Computed values

Within r²SCAN, Pt3Ni in P4/mmm (+1.6% uniaxial strain parallel to [001]) is found to have a density of states within about 0.2 eV of the Fermi level of 0.816 states/eV per atom, a mean Fermi velocity of 4.921 10⁵ m/s, a spin polarisation near the Fermi level of -30.94 %, a largest spin moment on one atom of 1.070 μB, an energy relative to the unstrained cell of 2.177 meV/atom and a uniaxial stress, positive in tension of 3.048 GPa.
ZrTaSnSe6 in Cm (with the lattice vectors of ZrTaSnS6) was studied in HSEsol, where its density of states within about 0.2 eV of the Fermi level equals 0.174 states/eV per atom.
TaMoRh8 in Cmmm (+1% equibiaxial strain in (001)) was studied in GGA-PBEsol, where its density of states within about 0.2 eV of the Fermi level equals 1.120 states/eV per atom, its energy relative to the unstrained cell equals 3.294 meV/atom and its mean in-plane stress, positive in tension equals 3.651 GPa.
Within HSE06, rhombohedral elemental mercury is found to have a density of states within about 0.2 eV of the Fermi level of 0.283 states/eV per atom, an elastic constant C11 of 30.08 GPa, an elastic constant C12 of 19.86 GPa, an elastic constant C13 of 21.00 GPa, an elastic constant C33 of 16.80 GPa and an elastic constant C44 of 9.67 GPa. Experimentally, it has a C11 of 36 GPa (trigonal, single crystal, solid mercury), a C12 of 28.9 GPa (rhombohedral, single crystal, 83 K, adiabatic), a C13 of 30.3 GPa (trigonal, single crystal, solid mercury), a C33 of 50.5 GPa (rhombohedral, single crystal, 83 K) and a C44 of 12.9 GPa (trigonal, single crystal, solid mercury).
Within OFR2, CaPtInSn in Cmc2_1 (at a pressure of 2 GPa) is found to have a density of states within about 0.2 eV of the Fermi level of 0.329 states/eV per atom.
Mn2Fe3Co2Pt in C2/m was studied in LDA, where its density of states within about 0.2 eV of the Fermi level equals 0.721 states/eV per atom, its spin polarisation near the Fermi level equals 21.29 % and its largest spin moment on one atom equals 2.928 μB.
Pt3CuGe6 in R-3m (+3% uniaxial strain parallel to [0001]) was studied in LDA, where its density of states within about 0.2 eV of the Fermi level equals 0.354 states/eV per atom.
Within GGA-PBEsol, Ti3Cu2In3 in P-62m is found to have a density of states within about 0.2 eV of the Fermi level of 0.916 states/eV per atom and a largest spin moment on one atom of 0.014 μB.